Q: What does r²SCAN+rVV10 give for the band of the torsion of SiH bonded to Si (mixed with the wag of H bonded to two Si; one mode per cell) at the reacting site after the step Si2H5* → SiH* + SiH4(g) (at two bonded surface atoms (Si-Si2H5 and Si-H)) on otherwise H-terminated Si(110) (lateral cell size 1.3 nm²) (remark: not checked against measurements; this method's intensities are noisy on Si and Ge, and weak ones by twofold or more; the product may have lower forms; less sure, as it couples to atoms that were held)?
A: The absolute IR intensity A per cell (E-field perpendicular to the surface) is 0.0 km/mol.

Task: estimate the DFT-PBEsol result for the band of the symmetric Si-F stretch of F bonded to Si (one mode per cell) on amorphous SiO2 with 4.1 F per nm² (1.5 nm² cell) (remark: not checked against measurements; one small patch, and a learned potential made the glass; rough, from few k-points).
Answer: IR intensity per cell summed over both in-plane directions 140 km/mol